[r2SCAN+U] Cs3Tl2NpF9 [P-3m1]: formation energy = -3.00 eV per atom
[r2SCAN] Fe7Ge4 [P-6m2]: formation energy = 0.04 eV per atom
[r2SCAN] yttrium platinum gallium silicide Y2Pt3GaSi4 [#115]: formation energy = -1.02 eV per atom
[r2SCAN] Ca5PdAu4 [P4/mmm]: formation energy = -0.79 eV per atom
[r2SCAN] iridium silver boride Ir4Ag2B3 [#38]: formation energy = -0.18 eV per atom
[r2SCAN+U] Co2O(PO4) [C2/c]: formation energy = -1.83 eV per atom
[r2SCAN+U] cesium sodium plutonium bromide Cs2NaPuBr5 [#36]: formation energy = -1.93 eV per atom
[r2SCAN+rVV10] C36H30N4 [#2]: formation energy = 0.03 eV per atom
[r2SCAN] G-phase Ni16Si7V6: formation energy = -0.50 eV per atom
[r2SCAN] gadolinium chromium silicide GdCr2Si2 [#139]: formation energy = -0.54 eV per atom
[r2SCAN] chromium iron carbide CrFe2C [#62]: formation energy = 0.19 eV per atom
[r2SCAN+rVV10] Te2I [Pnma]: formation energy = -0.07 eV per atom